First-principles data

PET-OMAD-S (machine-learned potential) predicts that GaAlP2 [P-4m2] (+1.2% biaxial strain in the (110) plane) has a strain energy of 2.154 meV per atom and a mean in-plane stress (negative in compression) of 1.401 GPa.
PBEsol predicts that NaBaTiBiO6 [F-43m] (+2% uniaxial strain along [001], other dimensions held) has a strain energy of 4.270 meV per atom and a longitudinal stress in uniaxial tension (+) or compression (−) of 5.250 GPa.
PBE predicts that a nanosheet of ordered Hf0.5Zr0.5SSe (under an in-plane biaxial strain of +2%) has a strain energy of 8.176 meV per atom and a mean normal membrane stress (tension positive) of 1.578 N/m.
PBEsol gives α-Si3N4 (+1.5% equibiaxial strain in (0001)) a strain energy of 6.810 meV per atom and a mean in-plane stress (negative in compression) of 6.986 GPa.